First-principles data

4H-SiC, Ni incorporated on the C sublattice, 4H polytype, C k site, charge state +2, off-site Ni resembling an interstitial-vacancy pair, free-carrier scattering neglected, defect concentration 1×10²⁰ cm⁻³, directionally averaged | r²SCAN + T-matrix and Boltzmann transport (remark: this method missed its lab check on dopants that give free carriers; the defect's scattering is probably a little low) | lattice thermal conductivity (LTC) at T = 200 K 210 W/(m K) | lattice thermal conductivity (LTC) at T = 400 K 104 W/(m K) | lattice thermal conductivity (LTC) at T = 600 K 75.5 W/(m K)